Crystal, Symmetry, System, Functional, Result
AuAl₂, #225, "fluorite phase, (111)[112̄] shear deformation with the remaining strain components free to relax", r2SCAN meta-GGA, "d(Al–Al) (most elongated Al–Al bond, shear strain γ = 17.5%) 3.278 Å"
Al₃Sc, #221, "L1₂ structure, superimposed hydrostatic pressure of 4 GPa, [100] tension, other stresses relaxed, stress and strain relative to the pressurized cell", r2SCAN meta-GGA, separation of the neighboring aluminum atoms pulled apart most under tensile loading to 0% strain 2.850 Å; separation of the neighboring aluminum atoms pulled apart most under tensile loading to 1% strain 2.861 Å; separation of the neighboring aluminum atoms pulled apart most under tensile loading to 2.5% strain 2.880 Å; separation of the neighboring aluminum atoms pulled apart most under tensile loading to 5% strain 2.911 Å; separation of the neighboring aluminum atoms pulled apart most under tensile loading to 7.5% strain 2.943 Å; separation of the neighboring aluminum atoms pulled apart most under tensile loading to 10% strain 2.976 Å